DFT results

formula, symmetry, system, method, result
trigonal LuY2ScO6, P3m1, -, mBJ, theoretical Eg^dir 5.145 eV
LiYPtSi, F-43m, -, HSE06 hybrid DFT, theoretical Eg^dir 1.783 eV
Mg3HgZn4Se8, P3m1, -, HSE06 hybrid DFT, theoretical Eg^dir 1.535 eV; orientationally averaged effective hole mass (harmonic average) 0.433 m_e
AgCNS, Pnnm, +1.5% biaxial strain in the (001) plane, optB86b-vdW, theoretical Eg^dir 2.083 eV
orthorhombic Al3InPAs3, Pmm2, [010] axis strained uniaxially by -3%, HSE06 hybrid DFT, theoretical Eg^dir 1.860 eV
Al3N2P, I-4m2, -, HISS, theoretical Eg^dir 2.013 eV
tetragonal SnCa3Se4, P4/mmm, at a pressure of 1 GPa, r2SCAN meta-GGA, theoretical Eg^dir 0.510 eV
BaCaW2O8, I-4m2, on the lattice of BaSrW2O8, DSH, theoretical Eg^dir 8.389 eV